DFT results

| crystal | symmetry | system | method | result | experimental value |
|---|---|---|---|---|---|
| orthorhombic SnPt3S4 | No. 47 | - | PET-OMAD-S (machine-learned potential) | K0 89 GPa | - |
| tetragonal BaCuSeF | No. 129 | - | PBE0 | calculated VBM–CBM gap 3.19 eV | band gap 3.0 eV (298 K, bulk sample, undoped) |
| rhombohedral ordered FeSn0.25Si0.75 | No. 146 | - | DFT-PBE | total magnetic moment per atom 0.50 μB/atom | - |
| monoclinic ordered Sn0.5Si0.5O2 | No. 3 | +3% uniaxial strain along [100], other dimensions held | PBE+D3(BJ) | electron band mass 0.48 mₑ | - |
| rock-salt SnAs | No. 225 | at 4 GPa | DFT-PBEsol | mean density of states in a window of roughly ±0.2 eV centred on EF 0.295 states/eV per atom; mean magnitude of the group velocity on the Fermi surface 15.64 10⁵ m/s; direction-averaged ωp 9.197 eV; direction-averaged resistivity scaling figure of merit (ρ0λ) 8.965 10⁻¹⁶ Ω m² | - |
| monoclinic TiSi2O6 | No. 5 | -2.4% uniaxial strain along [010] | DFT-PBE | length of lattice vector a 9.502 Å; b lattice parameter 4.937 Å; c lattice constant 5.759 Å; density ρ 2.460 g/cm³; mean NN distance 1.653 Å; shortest Si–X distance (X in the first shell) 1.631 Å | - |
| monoclinic Zr2NbV2Re | No. 12 | -3% biaxial strain in the (010) plane | optB86b-vdW | calculated VBM–CBM gap 0.00 eV | - |
| monoclinic ordered Ge2.5Sn0.5N4 | No. 6 | - | DFT-PBE | ΔHf 0.10 eV per atom | - |